Simulation summary

Task: estimate the r2SCAN result for B6 Ta2 V1 [R-3m, No. 166].
Answer: formation energy -0.70 eV/atom

Task: estimate the PBE result for In1 N4 Sc3 [P2₁/m, No. 11].
Answer: formation energy -1.33 eV/atom

Q: What does PBEsol give for WC-type TaC [P-6m2] (remark: doubtful: it includes the strain energy of another functional's geometry)?
A: The formation energy is -0.24 eV/atom.
Experiment gives TaC (Fm-3m) a formation enthalpy of -35 kcal/mol (298 K).

Task: estimate the PBEsol result for Al1 In1 O6 Sc2 [R3, No. 146] (remark: doubtful: it includes the strain energy of another functional's geometry).
Answer: formation energy -2.97 eV/atom